First-principles data

## zirconium ruthenium silicide ZrRu3Si2 (#191)
r²SCAN results
compression modulus: 224 GPa

## Rh4As4SeS3 (#8)
MACE-MPA-0+D3(BJ) (machine-learned potential) results
cell volume per atom: 17.1 Å3/atom